DFT results

Within HSE06 hybrid DFT, an O_i-O_i pair in bixbyite indium oxide (Ia-3, no. 206) (charge +1, spin 1/2, about C1 symmetry, nucleus: In with 6 O at 2.09 to 2.23 Å, 2.2 Å from the atom with the most spin) (remark: the isotropic part lacks core polarization) is found to have an A(¹¹⁵In) principal value (smallest in magnitude) of -30.1 MHz, a ¹¹⁵In A-tensor principal component (middle in magnitude) of -31.3 MHz and a largest-magnitude principal value of the ¹¹⁵In hyperfine tensor of -33.7 MHz.